Q: What does r2SCAN+rVV10 give for Cl7 Cs1 K2 Sn2 (Imm2)?
A: The cesium 5p occupation number per atom is 6.0, the DOS-weighted average of E − E_VBM over occupied Cs 5p states is -7.80 eV, the potassium 3p occupation number per atom is 6.0, the DOS-weighted average of E − E_VBM over occupied K 3p states is -12.80 eV, the tin 5s occupation number per atom is 1.9 and the DOS-weighted average of E − E_VBM over occupied Sn 5s states is -5.08 eV.

Task: estimate the r2SCAN+rVV10 result for C17H17ClIN3O (Cc).
Answer: nitrogen 2p occupation number per atom 2.5, DOS-weighted average of E − E_VBM over occupied N 2p states -5.94 eV, iodine 5p occupation number per atom 5.8, DOS-weighted average of E − E_VBM over occupied I 5p states -0.10 eV, chlorine 3p occupation number per atom 5.1 and DOS-weighted average of E − E_VBM over occupied Cl 3p states -3.43 eV

Task: estimate the r2SCAN result for Ca2 Co1 Ge4 Pt3 (P-4m2).
Answer: germanium 4p occupation number per atom 3.1 and centroid of the occupied Ge 4p PDOS (EF = 0) -3.77 eV

Q: What does r2SCAN+U+rVV10 give for TlTi2Cl6 (C2/m)?
A: The thallium 6s occupation number per atom is 2.0, the DOS-weighted average of E − E_VBM over occupied Tl 6s states is -4.82 eV, the thallium 6p occupation number per atom is 0.7, the titanium 3d occupation number per atom is 2.5, the DOS-weighted average of E − E_VBM over occupied Ti 3d states is -2.42 eV and the chlorine 3p occupation number per atom is 5.5.

Q: What does r2SCAN give for Hf2NbZn6 (P6/mmm)?
A: The hafnium 5d occupation number per atom is 3.7, the centroid of the occupied Hf 5d PDOS (EF = 0) is -2.04 eV, the niobium 4d occupation number per atom is 4.9, the centroid of the occupied Nb 4d PDOS (EF = 0) is -1.79 eV, the zinc 3d occupation number per atom is 9.9 and the centroid of the occupied Zn 3d PDOS (EF = 0) is -7.31 eV.

Task: estimate the r2SCAN result for Cu3 Ga1 La2 (Fmmm).
Answer: gallium 4s occupation number per atom 1.3, centroid of the occupied Ga 4s PDOS (EF = 0) -6.30 eV, gallium 4p occupation number per atom 2.5 and centroid of the occupied Ga 4p PDOS (EF = 0) -1.82 eV

Q: What does r2SCAN give for dolomite CaMg(CO3)2?
A: The carbon 2p occupation number per atom is 1.4, the DOS-weighted average of E − E_VBM over occupied C 2p states is -5.83 eV, the oxygen 2p occupation number per atom is 4.9 and the DOS-weighted average of E − E_VBM over occupied O 2p states is -2.97 eV.

Q: What does r2SCAN+rVV10 give for C6H4O2NCl (P-1)?
A: The nitrogen 2p occupation number per atom is 3.6, the DOS-weighted average of E − E_VBM over occupied N 2p states is -3.22 eV, the chlorine 3p occupation number per atom is 5.1 and the DOS-weighted average of E − E_VBM over occupied Cl 3p states is -2.49 eV.

Q: What does r2SCAN give for Al1 La9 Sn2 (P4/mmm)?
A: The lanthanum 5d occupation number per atom is 2.3, the centroid of the occupied La 5d PDOS (EF = 0) is -1.18 eV, the lanthanum 4f occupation number per atom is 0.1, the centroid of the occupied La 4f PDOS (EF = 0) is -0.85 eV, the aluminum 3p occupation number per atom is 2.1 and the centroid of the occupied Al 3p PDOS (EF = 0) is -1.12 eV.

Task: estimate the r2SCAN+U result for NaU(SO4)2·H2O (P3221).
Answer: uranium 6d occupation number per atom 1.0, DOS-weighted average of E − E_VBM over occupied U 6d states -7.20 eV, uranium 5f occupation number per atom 3.2, DOS-weighted average of E − E_VBM over occupied U 5f states -0.05 eV, hydrogen 1s occupation number per atom 0.3 and DOS-weighted average of E − E_VBM over occupied H 1s states -10.26 eV

Task: estimate the r2SCAN+rVV10 result for C18H15F3O2S2 (P-1).
Answer: carbon 2p occupation number per atom 2.7, DOS-weighted average of E − E_VBM over occupied C 2p states -5.17 eV, hydrogen 1s occupation number per atom 0.6, DOS-weighted average of E − E_VBM over occupied H 1s states -5.87 eV, oxygen 2p occupation number per atom 4.6 and DOS-weighted average of E − E_VBM over occupied O 2p states -4.69 eV

Task: estimate the r2SCAN+rVV10 result for Sr2FeIr (R3m).
Answer: iron 3d occupation number per atom 6.7, centroid of the occupied Fe 3d PDOS (EF = 0) -3.02 eV, iridium 5d occupation number per atom 8.5 and centroid of the occupied Ir 5d PDOS (EF = 0) -2.59 eV

Q: What does r2SCAN+rVV10 give for Ba4GeBr3 (P2/c)?
A: The bromine 4p occupation number per atom is 5.8 and the centroid of the occupied Br 4p PDOS (EF = 0) is -6.13 eV.

Task: estimate the r2SCAN result for Fe4 Pd4 Pt1 (I4/mmm).
Answer: iron 3d occupation number per atom 6.5, centroid of the occupied Fe 3d PDOS (EF = 0) -3.57 eV, palladium 4d occupation number per atom 9.3, centroid of the occupied Pd 4d PDOS (EF = 0) -3.42 eV, platinum 5d occupation number per atom 9.1 and centroid of the occupied Pt 5d PDOS (EF = 0) -3.47 eV

Task: estimate the r2SCAN+rVV10 result for Ce1 Cl6 Hg1 K1 (P-31c).
Answer: potassium 3p occupation number per atom 6.0, DOS-weighted average of E − E_VBM over occupied K 3p states -13.55 eV, cerium 5d occupation number per atom 1.5, cerium 4f occupation number per atom 1.2, DOS-weighted average of E − E_VBM over occupied Ce 4f states -0.35 eV and mercury 5d occupation number per atom 10

Task: estimate the r2SCAN result for ScRhIrIn (F-43m).
Answer: indium 5s occupation number per atom 1.1, centroid of the occupied In 5s PDOS (EF = 0) -6.92 eV, indium 5p occupation number per atom 2.3 and centroid of the occupied In 5p PDOS (EF = 0) -3.82 eV

Q: What does r2SCAN+rVV10 give for MnSbTe (P3m1)?
A: The manganese 3d occupation number per atom is 5.6, the centroid of the occupied Mn 3d PDOS (EF = 0) is -3.02 eV, the antimony 5s occupation number per atom is 1.8, the centroid of the occupied Sb 5s PDOS (EF = 0) is -8.92 eV, the antimony 5p occupation number per atom is 3.4 and the centroid of the occupied Sb 5p PDOS (EF = 0) is -2.43 eV.

Q: What does r2SCAN give for Ca1 F8 Li1 Pa1 (I-4)?
A: The protactinium 6d occupation number per atom is 1.3, the DOS-weighted average of E − E_VBM over occupied Pa 6d states is -2.73 eV, the protactinium 5f occupation number per atom is 1.3, the DOS-weighted average of E − E_VBM over occupied Pa 5f states is -1.67 eV, the fluorine 2p occupation number per atom is 5.5 and the DOS-weighted average of E − E_VBM over occupied F 2p states is -1.42 eV.

Task: estimate the r2SCAN result for O2 Sn1 Zn1 (C2/m).
Answer: oxygen 2p occupation number per atom 5.2 and DOS-weighted average of E − E_VBM over occupied O 2p states -3.86 eV

Q: What does r2SCAN give for Ag2Au9In (P4/mmm)?
A: The silver 4d occupation number per atom is 9.9, the centroid of the occupied Ag 4d PDOS (EF = 0) is -4.57 eV, the gold 5d occupation number per atom is 9.7, the centroid of the occupied Au 5d PDOS (EF = 0) is -4.49 eV, the indium 5s occupation number per atom is 1.4 and the centroid of the occupied In 5s PDOS (EF = 0) is -6.23 eV.

Task: estimate the r2SCAN result for genthelvite (Zn4Be3Si3O12S).
Answer: sulfur 3p occupation number per atom 5.2 and DOS-weighted average of E − E_VBM over occupied S 3p states -1.38 eV

Q: What does r2SCAN+rVV10 give for Cl8 Np1 Rb1 Tl2 (P2/m)?
A: The neptunium 5f occupation number per atom is 3.8, the centroid of the occupied Np 5f PDOS (EF = 0) is -1.04 eV, the chlorine 3p occupation number per atom is 5.3 and the centroid of the occupied Cl 3p PDOS (EF = 0) is -2.31 eV.

Q: What does r2SCAN give for Sc2Au2Ga (P4/mbm)?
A: The gallium 4p occupation number per atom is 2.6 and the centroid of the occupied Ga 4p PDOS (EF = 0) is -2.57 eV.

Q: What does r2SCAN give for RhPtBi2 (Pm)?
A: The rhodium 4d occupation number per atom is 8.5, the centroid of the occupied Rh 4d PDOS (EF = 0) is -2.10 eV, the platinum 5d occupation number per atom is 9.1, the centroid of the occupied Pt 5d PDOS (EF = 0) is -3.30 eV, the bismuth 6s occupation number per atom is 1.8 and the centroid of the occupied Bi 6s PDOS (EF = 0) is -11.16 eV.

Task: estimate the r2SCAN+U result for CdNi(TeO3)2 (P1).
Answer: tellurium 5p occupation number per atom 1.9, DOS-weighted average of E − E_VBM over occupied Te 5p states -4.68 eV, oxygen 2p occupation number per atom 5.1 and DOS-weighted average of E − E_VBM over occupied O 2p states -3.24 eV

Task: estimate the r2SCAN result for Ca1 F6 Zn2 (C2/m).
Answer: zinc 3d occupation number per atom 10, DOS-weighted average of E − E_VBM over occupied Zn 3d states -2.86 eV, fluorine 2p occupation number per atom 5.8 and DOS-weighted average of E − E_VBM over occupied F 2p states -2.55 eV

Q: What does r2SCAN give for Ge2 Ni3 Sr1 (C2/m)?
A: The nickel 3d occupation number per atom is 8.9, the centroid of the occupied Ni 3d PDOS (EF = 0) is -1.95 eV, the germanium 4s occupation number per atom is 1.6, the centroid of the occupied Ge 4s PDOS (EF = 0) is -9.10 eV, the germanium 4p occupation number per atom is 3.3 and the centroid of the occupied Ge 4p PDOS (EF = 0) is -3.32 eV.

Task: estimate the r2SCAN result for SrCaO2 (I41/amd).
Answer: oxygen 2p occupation number per atom 5.4 and DOS-weighted average of E − E_VBM over occupied O 2p states -0.91 eV

Task: estimate the r2SCAN result for Mn1 Ru1 Si1 V1 (F-43m).
Answer: silicon 3p occupation number per atom 2.9 and centroid of the occupied Si 3p PDOS (EF = 0) -4.71 eV

Q: What does r2SCAN give for Pd1 Te2 Zr6 (P-62m)?
A: The zirconium 4d occupation number per atom is 3.2, the centroid of the occupied Zr 4d PDOS (EF = 0) is -1.87 eV, the palladium 4d occupation number per atom is 9.0, the centroid of the occupied Pd 4d PDOS (EF = 0) is -4.25 eV, the tellurium 5s occupation number per atom is 1.6 and the centroid of the occupied Te 5s PDOS (EF = 0) is -13.19 eV.

Q: What does r2SCAN give for Y3MgAgAu2In2 (Amm2)?
A: The yttrium 4d occupation number per atom is 2.1, the centroid of the occupied Y 4d PDOS (EF = 0) is -2.21 eV, the silver 4d occupation number per atom is 9.7, the centroid of the occupied Ag 4d PDOS (EF = 0) is -5.51 eV, the gold 5d occupation number per atom is 9.5 and the centroid of the occupied Au 5d PDOS (EF = 0) is -5.09 eV.

Q: What does r2SCAN+U give for Lu1 Np1 O3 (Pnma)?
A: The neptunium 5f occupation number per atom is 4.2, the DOS-weighted average of E − E_VBM over occupied Np 5f states is -0.27 eV, the oxygen 2p occupation number per atom is 4.9 and the DOS-weighted average of E − E_VBM over occupied O 2p states is -4.13 eV.